NaICl2 in R-3m, rhombohedral | r2SCAN+rVV10 shifted to the HSE06 gap | calculated excess of the optical onset over the energy gap 0.99 eV | threshold energy for direct absorption of 10 per micrometer 4.40 eV | absorption coefficient at 589 nm from direct transitions 0.00 per μm | ideal solar conversion efficiency of a 0.5 micron thick PV cell without phonon-assisted absorption 4.2 %
Cs3Sb2Br6Cl3 in P-3m1 | r2SCAN+rVV10 shifted to the HSE06 gap | calculated excess of the optical onset over the energy gap 0.04 eV | threshold energy for direct absorption of 10 per micrometer 2.98 eV | absorption coefficient at 589 nm from direct transitions 0.00 per μm | ideal solar conversion efficiency of a 0.5 micron thick PV cell without phonon-assisted absorption 10.2 %